Calculated properties

DFT-PBEsol predicts that NbMoCu6 (P-6m2) (P = 4 GPa) has a density of states within about 0.2 eV of the Fermi energy of 0.870 states/eV per atom.